r2SCAN+rVV10 run on monoclinic polymorph of ZrO₂ (space group P21/c), polar-phase (101) in-plane lattice, ε_∥ = +3%, this phase in its lowest-energy epitaxial orientation finished: mean Bader charge of Zr = 2.68 e, mean Bader charge of O = -1.34 e
r2SCAN+rVV10 run on polar orthorhombic (Pca21) HfO2 with Zr on 50% of the cation sites, with the dopants filling adjacent cation planes in turn, normal to the polar phase's c axis, stress-free, Hf16Zr16O64 cell finished: mean Bader charge of Zr = 2.69 e, mean Bader charge of Hf = 2.73 e, mean Bader charge of O = -1.36 e
r2SCAN+rVV10 run on tetragonal (P42/nmc) HfO2 with Zr on 25% of the cation sites, with the dopants filling adjacent cation planes in turn, normal to the polar phase's c axis, stress-free, Hf24Zr8O64 cell finished: mean Bader charge of Zr = 2.70 e, mean Bader charge of Hf = 2.74 e, mean Bader charge of O = -1.36 e
r2SCAN+rVV10 run on monoclinic P21/c ZrO₂ with uncompensated V_O on 3.12% of the O sites, lattice-matched to the (001) plane of the polar phase at -2% biaxial strain, in its own lowest-energy orientation, Zr₃₂O₆₂ supercell finished: mean Bader charge of Zr = 2.60 e, mean Bader charge of O = -1.34 e